Calculated properties

Compound, Symmetry, Functional, Atomic volume [Å³ per atom]
Sc₂Hf₅ZrN₂, Amm2, PET-OMat-S (machine-learned potential), 19